r²SCAN predicts that an O vacancy with added N near the interface of amorphous SiO2 on amorphous InGaZnO4 (1.6 Å into the amorphous SiO2 from interface 1) (remark: one site in one model; the same calculation in HSE06 missed its lab check) has a transition level above valence band of amorphous InGaZnO4 (0/-1) of 1.09 eV. HISS predicts that near-interfacial V_O defect with one S atom added, a-Al2O3 on a-InGaZnO4 (5.1 Å into the amorphous Al2O3 from interface 1) (remark: one site in one model; includes a wider rearrangement of the stack; the same calculation in HSE06 missed its lab check) has a transition level above valence band of amorphous InGaZnO4 (+4/+2) of 2.07 eV.